Calculated properties

Calculations on the reaction Si-O + H2 → Si-H + H-O of one molecule with one Si-O bond in amorphous SiO₂ network averaging 1/6 OH group per Si atom (model stoichiometry Si₃₆O₇₅H₆) (for one 1.63 Å Si–O bond selected for low product energy, attacked Si coordinated by 4 O, leaving O by 2 Si, Si–O–Si angle 125°) with r2SCAN+rVV10 (remark: the glass is a bond-switching model) yield a zero-point correction to the energy of the molecule beside the bond before it reacts (relative to the free gas and the empty glass) of 0.14 eV, a zero-point correction to the transition-state energy (relative to the free gas and the empty glass) of 0.14 eV and a zero-point correction to the reaction energy (from the free gas and the empty glass) of 0.24 eV.
With rev-vdW-DF2, we obtain for the decomposition of the SiBr adsorbate to Br and Si adatoms on silicon-terminated tetragonal MoSi₂(112) a Si-Br distance in the transition state (breaking bond) of 2.42 Å, a magnitude of the transition state's imaginary frequency (rigid slab) of 51 cm-1, a net Bader charge on the adsorbate in the transition state of -0.21 e and a zero-point correction to the forward barrier of 0.00 eV.
Calculations on OH/CoSi₂(110), Co/Si-terminated surface (1.21 nm² of surface per periodic cell) with optB88-vdW//rev-vdW-DF2 (remark: not checked against measurements; the surface itself rearranges; at best metastable in rev-vdW-DF2; may be far too high, as forms that rebuild the surface were set aside) yield a mean formation energy per adsorbate (14.8 per nm², against H2O(g) and H2(g)) of -0.76 eV.
Calculations on the surface reaction CHCHCHCHCHO(ads) + O(ads) → CHCHCHCCHO(ads) + OH(ads) on Cu(111) with rev-vdW-DF2 (remark: this method missed its lab check) yield an activation barrier from the separately adsorbed reactants of 0.93 eV.
Calculations on F interstitial defect in amorphous In₂O₃ (site where it relaxes to a fluoride ion in charge state -1, F coordinated to two In atoms at 2.12 and 2.14 Å, E_F at the CBM, relative to ½F₂) with r2SCAN meta-GGA (remark: a learned potential made the glass; not checked against measurements; one site in one model; includes a lasting rearrangement of the glass) yield a formation energy (charge -1) of -2.66 eV.
With optB88-vdW//rev-vdW-DF2, we obtain for the reaction SiBrCl* → SiCl* + Br* on Si-terminated Mo3Si(110) (remark: the same calculation in rev-vdW-DF2 missed its lab check) an activation barrier from the adsorbed reactant of 0.28 eV.
With r2SCAN+rVV10//rev-vdW-DF2, we obtain for the reaction CF4* → CF3* + F* on Rh(111) (remark: the same calculation in rev-vdW-DF2 missed its lab check; the energy of spin polarization is rev-vdW-DF2's; may be too high, as its change with spin is borrowed; the slab's lower magnetic state isn't used) an activation barrier from the adsorbed reactant of 2.27 eV and an energy of the transition state relative to the gas-phase reactant of 2.03 eV.
With LAK, we obtain for LiSr2Ge3 (Fmmm) (r2SCAN structure, axes a < b < c) a ballistic conductance per area (across the (001) plane) of 0.0693 ×10¹⁵ S/m², a ballistic conductance per area (across the (100) plane) of 0.105 ×10¹⁵ S/m², a ballistic conductance per area (across the (010) plane) of 0.0506 ×10¹⁵ S/m², a ballistic conductance per area (across the (110) plane) of 0.0833 ×10¹⁵ S/m², a ballistic conductance per area (across the (101) plane) of 0.0972 ×10¹⁵ S/m² and a ballistic conductance per area (across the (011) plane) of 0.0647 ×10¹⁵ S/m².
Calculations on As on Zr's site in ZrO2 (Pca21) with DD-RSH-CAM (remark: this method missed its lab check) yield a highest stable charge of 1 e and a lowest stable charge of -1 e.
Calculations on gaseous WCp2H2 (name: bis(cyclopentadienyl)dihydridotungsten) with r2SCAN-D4//ωB97X-D3(BJ) (remark: not checked against measurements) yield a vertical ionization energy of 6.22 eV and an adiabatic ionization energy of 6.07 eV.
Calculations on the gas-phase reaction Hf(vinyl)4 → Hf(vinyl)3 + vinyl with a collision-limit estimate on ωB97M(2)//PBE0-D3(BJ) (remark: not checked against measurements) yield a log10 of an upper bound on the high-pressure rate constant in s⁻¹ (200 °C) of -20.1, a log10 of an upper bound on the high-pressure rate constant in s⁻¹ (300 °C) of -13.2 and a log10 of an upper bound on the high-pressure rate constant in s⁻¹ (400 °C) of -8.4.
Calculations on atomic C adlayer on Si-terminated tetragonal WSi₂(112) (1.24 nm² of surface per periodic cell) with RPBE//rev-vdW-DF2 (remark: not checked against measurements) yield a mean formation energy per adsorbate (0.8 per nm², against CH4(g) and H2(g)) of 2.46 eV.
With transition-state theory on optB88-vdW//r2SCAN+rVV10 (no better than guessing on published processes), we obtain for the initial uptake of tricarbonyl(2,3-dimethylbutadiene)ruthenium after the inhibitor butanal (100 Pa; a full layer wherever it stays) on bare Ru(0001) vs. methylated a-SiO₂ as a SiOCH model (2.8 nm⁻² Si-CH₃, 1.4 nm⁻² OH) (at 10 Pa precursor) (remark: r2SCAN+rVV10 missed its lab check on sticking probabilities; first steps on ideal surfaces, not a film's selectivity; one patch of a glass that a learned potential made; the limits are for a further step that takes 1 s or no time; the slab may have a lower form; this approach missed its lab check on selectivity; uptake on Ru(0001) may be too high; uptake on SiOCH may be too low) a lower limit of log10 of the uptake rate on Ru(0001) over that on SiOCH (250 °C) of -2.8, a lower limit of log10 of the uptake rate on Ru(0001) over that on SiOCH (350 °C) of -3.6, a upper limit of log10 of the uptake rate on Ru(0001) over that on SiOCH (250 °C) of -0.9 and a upper limit of log10 of the uptake rate on Ru(0001) over that on SiOCH (350 °C) of 0.2.
With RPBE//rev-vdW-DF2, we obtain for the reaction Co(cyclo[C(CHCH3)CHCHCHCH])(EtCp)* → Co(EtCp)* + cyclo[C(CHCH3)CHCHCHCH]* on Al/Co-terminated CoAl(110) (remark: this method puts whole depositions too far uphill) a reaction energy (each species adsorbed separately) of -1.84 eV.
With HISS, we obtain for Rh on Ga's site in InGaZnO4 (P2/m) (with its cations ordered, net spin 1 μB at charge +1 and 2 μB at charge 0) (remark: such barriers missed their lab check, and real ones can be far lower) a classical capture barrier from the configuration-coordinate curves (electron capture at charge +1) of 0.15 eV, a Marcus capture barrier (electron capture at charge +1) of 0.18 eV, a classical capture barrier from the configuration-coordinate curves (hole capture at charge 0) of 0.05 eV and a Marcus capture barrier (hole capture at charge 0) of 0.03 eV.
With LAK on r2SCAN geometries, we obtain for an O atom (bonded to 2 In and 2 Zn; 3.05 Å from the defect) at an O vacancy (charge +2; the missing O was bonded to 1 In and 3 Zn; nearest metals Zn at 1.9 Å, In at 2.6 Å, Zn at 2.7 Å, Zn at 2.7 Å and Zn at 3.1 Å) in amorphous In-Zn mixed oxide with a molar In-to-Zn ratio of 1:3 (remark: such values missed their lab check; a learned potential made the glass) a quadrupole coupling C_Q of ¹⁷O of -1.86 MHz.